DFT results

We ran GGA-PBE on Mn₃HgSTe₃ (P3m1) and found that its total magnetic moment per atom is 1.85 μB/atom.
As measured, unstrained FeB (FeB type, Pnma) has a saturation moment per atom of 0.56 μB (bulk magnetic measurements). We ran GGA-PBE on β-FeB (Pnma) (+2.4% biaxial strain in the (001) plane) and found that its total magnetic moment per atom is 0.60 μB/atom.
When defect chalcopyrite MnGa₂S₄ (spins ferromagnetic) is calculated with GGA-PBE, the total magnetic moment per atom is 0.71 μB/atom.
When LaMn₄Al₈ (I4/mmm) is calculated with r²SCAN, the total magnetic moment per atom is 0.83 μB/atom.